{"compound": "monoclinic Cl₆DyEr", "space_group": "C2, #5", "method": "r2SCAN+rVV10 shifted to the HSE06 gap", "refractive index at long wavelengths": 1.74, "electronic permittivity": 3.01, "refractive index at 589 nm": 1.76, "birefringence at long wavelengths": 0.029, "birefringence at 589 nm": 0.032, "Abbe number": 40}
{"compound": "monoclinic Ca₂Cd₃O₅", "space_group": "C2/m, #12", "method": "r2SCAN shifted to the HSE06 gap", "refractive index at long wavelengths": 2.07, "electronic permittivity": 4.29, "refractive index at 589 nm": 2.15, "birefringence at long wavelengths": 0.010, "birefringence at 589 nm": 0.012, "onset of direct absorption at 1 per μm [eV]": 3.23}
{"compound": "Ca2CeZrN4", "space_group": "P2/m", "method": "r2SCAN shifted to the HSE06 gap", "refractive index at long wavelengths": 2.80, "electronic permittivity": 7.81, "refractive index at 589 nm": 3.37, "birefringence at long wavelengths": 0.284, "birefringence at 589 nm": 0.468, "onset of direct absorption at 1 per μm [eV]": 1.87}
{"compound": "triclinic Ca₂O₈Te₃", "space_group": "P-1, #2", "method": "r2SCAN shifted to the HSE06 gap", "refractive index at long wavelengths": 1.96, "electronic permittivity": 3.82, "refractive index at 589 nm": 2.01, "birefringence at long wavelengths": 0.157, "birefringence at 589 nm": 0.178, "Abbe number": 25}